crystal; space group; case; method; result; measured
Nb2SnS3Se3; P3m1; -; r2SCAN+D3(BJ); formation energy from the elements -0.87 eV/atom; -
tetragonal Cu2InGaTe4; I-4; -; PET-OMAD-S+D3(BJ) (machine-learned potential); V/N 27.3 A^3/atom; -
Y2HfN2; C2/m; -; DFT (r2SCAN); density of states within about 0.4 eV of the Fermi energy 0.560 states/eV per atom; -
hexagonal WSi2; P6222; -; DFT-PBEsol; formation energy from the elements -0.38 eV/atom; WSi2 (I4/mmm): formation enthalpy = -94.1 kJ/mol (298 K)
tetragonal CrRh4CuGa2; P4/mmm; at 7.5 GPa; DFT-PBEsol; magnetic moment per atom 0.00 μ_B/atom; -
rhombohedral La4Ti3O12; R-3; +2.25% biaxial strain in the (0001) plane; DFT-PBEsol; static dielectric constant ε_0 106.5; -
rhombohedral NaScCuAgCl6; R3; -; hybrid DFT (HSE06); V/N 23.9 A^3/atom; -
Ru2NiAl3; P-3m1; at 5 GPa; revTPSS; density of states within about 0.2 eV of the Fermi energy 0.224 states/eV per atom; -